DFT results

| crystal | symmetry | system | theory | remark | result |
|---|---|---|---|---|---|
| YAsTe | Pnma | +4.5% shear strain between [001] and [100] | LAK | doubtful: the cells may differ in a second way, such as a distortion that only some of them made, so their differences needn't come from the stated change | reflectance at 589 nm 39.88 %; refractive index at 589 nm 3.980; extinction coefficient at 589 nm 1.296; refractive index at 193 nm 1.406; extinction coefficient at 193 nm 2.171 |
| ZrCd3 | Pm-3m | - | r2SCAN+SOC | - | density of states within about 0.2 eV of the Fermi level 0.776 states/eV per atom |
| TiCrSiC₃ | P3m1 | at the lattice parameters of WTiSiC₃ | hybrid DFT (HSE06) | - | largest spin moment on one atom 2.200 μB |
| Ca2Zn4S5Te | P3 | - | DFT (PBEsol) | - | formation energy -1.1 eV per atom |
| Al₄GaCo₅ | P4/mmm | - | r2SCAN+SOC | - | calculated band gap 0.0 eV |
| WMn2Ge | P4/mmm | +2.25% biaxial strain in the (001) plane | SevenNet-0 (machine-learned potential) | doubtful: it relaxed to a cell whose proportions differ from the given one's by over 8% | energy relative to the unstrained cell 5.692 meV/atom; mean in-plane stress, positive in tension 2.971 GPa |
| Rh₂MnMg | Fm3̄m | at the lattice parameters of MgTaRh₂ | DFT-LDA | - | magnetic moment 0.9 μB per atom |
| YGa₂ScN₄ | Pmm2 | - | MACE-MPA-0 (machine-learned potential) | - | volume 14 Å³ per atom |